compound & case & method & remark & result \\
\hline
clean alpha-Al2O3 (0001) & etch step SF4(g) → F (on 1 Al) + SF3 (near the surface, with no covalent bond to it), where the SF3 is held as a cation (SF4 breaking its S-F bond), periodic slab with a lateral area of 1.37 nm² & r²SCAN+rVV10 & - & fluorine–sulfur separation in the transition state for the bond that breaks 2.25 angstrom \\
amorphous InGaZnO4 with a low mass density of 5.24 g cm⁻³ & defect-free & r²SCAN ΔSCF & such values missed their lab check; a learned potential made the glass & change in the mean binding-energy difference O 1s less In 3d (relative to crystalline In2O3, highest of 8 quenched samples) 0.29 eV; between-sample variability (1 s.d.) of the shift in the mean O 1s binding energy referenced to In 3d, for 8 quenched samples 0.09 eV; change in the mean binding-energy difference O 1s less Zn 2p (relative to crystalline ZnO, mean over 8 quenched samples) -0.31 eV; change in the mean binding-energy difference O 1s less Zn 2p (relative to crystalline ZnO, lowest of 8 quenched samples) -0.40 eV; change in the mean binding-energy difference O 1s less Zn 2p (relative to crystalline ZnO, highest of 8 quenched samples) -0.12 eV; between-sample variability (1 s.d.) of the shift in the mean O 1s binding energy referenced to Zn 2p, for 8 quenched samples 0.1 eV \\